DFT results

Crystal, Space group, Theory, Remark, Result
Ag2 F7 Zn2, "C2/m, monoclinic", SevenNet-l3i5 (machine-learned potential), doubtful: it relaxed to a cell whose proportions differ from the given one's by over 8%; without LO-TO splitting, highest zone-center phonon 497 cm⁻¹
Bi2 Ir2 O7, "Fd3̄m, cubic", TPSS, -, density of states within about 0.4 eV of the Fermi level 0.348 states/eV per atom